rev-vdW-DF2 run on amorphous SiO2 with 4.1 OH per nm², band of the rock of CH3 bonded to N (mixed with the antisymmetric deformation of CH3 bonded to N; the highest in wavenumber of 3 such; one mode per cell) at the reacting site before the step O-H* + (O)2Hf(C5H5)(NMe2)* → (O)3Hf(C5H5)* + HNMe2 (earlier: HfCp(NMe2)3 binds at O-H and loses NMe2 as HNMe2, then the grafted group loses NMe2 as HNMe2 to another O-H), 1.5 nm² cell (remark: not checked against measurements; one small patch, and a learned potential made the glass) finished: infrared intensity per cell for polarization perpendicular to the surface = 0.6 km/mol
PBEsol run on (2×1)-reconstructed Si(001) with all other surface sites left bare, band of the bend of SiH bonded to two Ge and Si (the higher in wavenumber of 2 such; one mode per cell) at the reacting site after the step SiH2* → SiH* + H* (bridging neighbouring atoms of two dimers in one row (Ge and Ge)), computational cell 2.4 nm² in area (remark: not checked against measurements; the product may have lower forms) finished: infrared intensity per cell for polarization perpendicular to the surface = 0.0 km/mol
PBEsol run on β-Si₃N₄(0001) with 6.0 NH₂/nm² and 6.0 NH/nm², band of the scissor of NH2 bonded to Si (one mode per cell) at the reacting site after the step N-HfCl2(NH2)* + NH3 → N-HfCl(NH2)2* + HCl (earlier: HfCl4 binds at N-H and loses Cl as HCl, then NH3 replaces the grafted group's Cl with NH2, releasing HCl), computational cell 1.5 nm² in area (remark: not checked against measurements; the product may have lower forms) finished: infrared intensity per cell for polarization perpendicular to the surface = 18 km/mol
PBEsol run on amorphous InGaZnO₄ with 6.9 OH/nm², band of the Ga-O stretch of OH bonded to Ga (the higher in wavenumber of 2 such; one mode per cell) at the reacting site before the step O-H* + AlMe3 → O-AlMe2* + CH4, computational cell 1.2 nm² in area (remark: not checked against measurements; one small patch, and a learned potential made the glass) finished: infrared intensity per cell for polarization perpendicular to the surface = 16 km/mol